Calculated properties

[HSE06 (partly with r2SCAN force constants) + T-matrix and Boltzmann transport] β-Ga2O3 (space group C2/m), Be on Ga's site, tetrahedral Ga site, charge +1, no free-carrier scattering, 1e20 defects/cm³, averaged over directions (remark: the same calculation in r2SCAN missed its lab check on dopants that give free carriers; the defect's scattering is probably a little low): lattice thermal conductivity at 200 K = 18.9 W/(m K), lattice thermal conductivity at 400 K = 9.75 W/(m K), lattice thermal conductivity at 600 K = 6.73 W/(m K)
[HSE06 (partly with r2SCAN force constants) + T-matrix and Boltzmann transport] C (space group Fd-3m), Ir on C's site, charge -1, no free-carrier scattering, 1e20 defects/cm³ (remark: the same calculation in r2SCAN missed its lab check on dopants that give free carriers; from a small supercell, whose images affect the defect strongly; the force constants are rough): lattice thermal conductivity at 200 K = 427 W/(m K), lattice thermal conductivity at 400 K = 389 W/(m K), lattice thermal conductivity at 600 K = 378 W/(m K)
[HSE06 (partly with r2SCAN force constants) + T-matrix and Boltzmann transport] ZB InAs, Nb at the In position, q = +1, 1 unpaired spin, defect density 1e20 cm⁻³, without phonon-carrier scattering (remark: the same calculation in r2SCAN missed its lab check on dopants that give free carriers; the defect's scattering is probably a little low; leaves out scattering by the defect's spin or reorientation; from a small supercell, whose images affect the defect strongly): lattice thermal conductivity at 200 K = 23.6 W/(m K), lattice thermal conductivity at 400 K = 13.1 W/(m K), lattice thermal conductivity at 600 K = 8.86 W/(m K)
[PBEsol (partly with r2SCAN force constants) + T-matrix and Boltzmann transport] AlSb (space group #216), W at the Al position, q = +1, S = 2/2, without phonon–carrier scattering, n_def = 1×10²⁰ cm⁻³ (remark: the same calculation in r2SCAN missed its lab check on dopants that give free carriers; the defect's scattering is probably a little low; leaves out scattering by the defect's spin or reorientation): lattice thermal conductivity at 200 K = 23.4 W/(m K), lattice thermal conductivity at 400 K = 13.9 W/(m K), lattice thermal conductivity at 600 K = 9.91 W/(m K)
[HSE06 (partly with r2SCAN force constants) + T-matrix and Boltzmann transport] zinc-blende GeSi (space group F-43m), interstitial Au, ordered model, charge +1, no free-carrier scattering, 1e20 defects/cm³ (remark: the same calculation in r2SCAN missed its lab check on dopants that give free carriers; may not be converged in the phonon mesh; the real, disordered material conducts heat much less well; rough, as an atom is too loosely held to be harmonic): lattice thermal conductivity at 200 K = 37.4 W/(m K), lattice thermal conductivity at 400 K = 25.0 W/(m K), lattice thermal conductivity at 600 K = 20.2 W/(m K)
[PBEsol (partly with r2SCAN force constants) + T-matrix and Boltzmann transport] 4H-SiC, Ba at the C position, 4H, C(h) site, charge state +2, 2 unpaired electrons, free-carrier scattering neglected, defect concentration 1×10²⁰ cm⁻³, directionally averaged (remark: the same calculation in r2SCAN missed its lab check on dopants that give free carriers; the defect's scattering is probably a little low; leaves out scattering by the defect's spin or reorientation; from a small supercell, whose images affect the defect strongly; sensitive to a small gap between the defect's levels): lattice thermal conductivity at 200 K = 143 W/(m K), lattice thermal conductivity at 400 K = 93.8 W/(m K), lattice thermal conductivity at 600 K = 72.4 W/(m K)
[HSE06 (partly with r2SCAN force constants) + T-matrix and Boltzmann transport] diamond cubic Si (space group Fd-3m), interstitial B, charge -1, no free-carrier scattering, 1e20 defects/cm³ (remark: the same calculation in r2SCAN missed its lab check on dopants that give free carriers; rough, as its electronic state depends on the k-points): lattice thermal conductivity at 200 K = 115 W/(m K), lattice thermal conductivity at 400 K = 62.9 W/(m K), lattice thermal conductivity at 600 K = 44.9 W/(m K)
[PBEsol (partly with r2SCAN force constants) + T-matrix and Boltzmann transport] w-AlN, W at the Al position, 1×10²⁰ defects per cm³ in the +2 charge state, 1 unpaired spin each, without phonon-carrier scattering, isotropic average (remark: the same calculation in r2SCAN missed its lab check on dopants that give free carriers; the defect's scattering is probably a little low; leaves out scattering by the defect's spin or reorientation; from a small supercell, whose images affect the defect strongly; the force constants are rough; sensitive to a small gap between the defect's levels): lattice thermal conductivity at 200 K = 103 W/(m K), lattice thermal conductivity at 400 K = 73.2 W/(m K), lattice thermal conductivity at 600 K = 56.5 W/(m K)
[r2SCAN + T-matrix and Boltzmann transport] wurtzite ZnO (space group #186), Rh at the Zn position, neutral defect with 3 unpaired electrons, concentration 1 × 10²⁰ cm⁻³, directionally averaged (remark: this method missed its lab check; leaves out scattering by the defect's spin or reorientation): lattice thermal conductivity at 200 K = 45.7 W/(m K), lattice thermal conductivity at 400 K = 23.5 W/(m K), lattice thermal conductivity at 600 K = 15.4 W/(m K)
[HSE06 (partly with r2SCAN force constants) + T-matrix and Boltzmann transport] zinc-blende BN, Cl at the N position, uncharged defects, concentration 1×10^20 cm^-3 (remark: the same calculation in r2SCAN missed its lab check; from a small supercell, whose images affect the defect strongly): lattice thermal conductivity at 200 K = 798 W/(m K), lattice thermal conductivity at 400 K = 296 W/(m K), lattice thermal conductivity at 600 K = 235 W/(m K)
[PBEsol (partly with r2SCAN force constants) + T-matrix and Boltzmann transport] cubic ZnTe, Sn at the Zn position, uncharged, Sn shifted off its lattice site, akin to an interstitial next to a vacancy, 1E20 defects per cm³ (remark: the same calculation in r2SCAN missed its lab check): lattice thermal conductivity at 200 K = 10.6 W/(m K), lattice thermal conductivity at 400 K = 6.60 W/(m K), lattice thermal conductivity at 600 K = 4.78 W/(m K)
[HSE06 (partly with r2SCAN force constants) + T-matrix and Boltzmann transport] zinc-blende BP (space group #216), Ta in an interstitial position, charge state +1, free-carrier scattering neglected, defect concentration 1 × 10²⁰ cm⁻³ (remark: the same calculation in r2SCAN missed its lab check on dopants that give free carriers; from a small supercell, whose images affect the defect strongly): lattice thermal conductivity at 200 K = 108 W/(m K), lattice thermal conductivity at 400 K = 65.3 W/(m K), lattice thermal conductivity at 600 K = 52.3 W/(m K)
[r2SCAN + T-matrix and Boltzmann transport] MgO (space group Fm-3m), Zr on Mg's site, charge +1, 1 unpaired electron, no free-carrier scattering, 1e20 defects/cm³ (remark: this method missed its lab check on dopants that give free carriers; the defect's scattering is probably a little low; leaves out scattering by the defect's spin or reorientation): lattice thermal conductivity at 200 K = 55.7 W/(m K), lattice thermal conductivity at 400 K = 29.8 W/(m K), lattice thermal conductivity at 600 K = 20.0 W/(m K)
[r2SCAN + T-matrix and Boltzmann transport] diamond-cubic Ge, substitutional Ir dopant, neutral charge state, 1 unpaired electron, defect concentration 1 × 10²⁰ cm⁻³ (remark: this method missed its lab check; leaves out scattering by the defect's spin or reorientation): lattice thermal conductivity at 200 K = 39.6 W/(m K), lattice thermal conductivity at 400 K = 23.9 W/(m K), lattice thermal conductivity at 600 K = 17.4 W/(m K)
[r2SCAN + T-matrix and Boltzmann transport] monoclinic ZrO2 (space group #14), Ge at the Zr position, defect charge q = 0, n_def = 1 × 10^20 cm^-3, orientation-averaged (remark: this method missed its lab check; the host's anharmonic force constants fit less well than usual): lattice thermal conductivity at 200 K = 14.1 W/(m K), lattice thermal conductivity at 400 K = 7.28 W/(m K), lattice thermal conductivity at 600 K = 5.15 W/(m K)
[r2SCAN + T-matrix and Boltzmann transport] monoclinic HfO2 (space group P21/c), Au on Hf's site, charge -3, Au relaxed off the site, like an interstitial beside a vacancy, no free-carrier scattering, 1e20 defects/cm³, averaged over directions (remark: this method missed its lab check on dopants that give free carriers; the defect's scattering is probably a little low; the host's anharmonic force constants fit less well than usual): lattice thermal conductivity at 200 K = 10.8 W/(m K), lattice thermal conductivity at 400 K = 6.62 W/(m K), lattice thermal conductivity at 600 K = 4.95 W/(m K)